compound; system; functional; electronic density of states near the Fermi level (within about 0.4 eV) [states/eV per atom]
filled skutterudite LaFe4P12; neutral P-site vacancy, supercell of 34 atoms; GGA-PBEsol; 0.244